Calculations on the C-O pair (C_B–O_N) in zinc-blende boron nitride (charge +1, spin 1/2, about C3v symmetry, nucleus: B with 4 N at 1.56 Å, 4.84 Å from the atom with the most spin, mean of 3 alike) with PBEsol on HSE06 geometries yield an isotropic ¹¹B hyperfine coupling a of 1.14 MHz, an axial ¹¹B hyperfine coupling b (A∥ = a + 2b) of 0.28 MHz, a quadrupole coupling eQVzz/h of ¹¹B of -0.09 MHz and a net spin on the atom (in its Voronoi cell) of 0.002 electrons.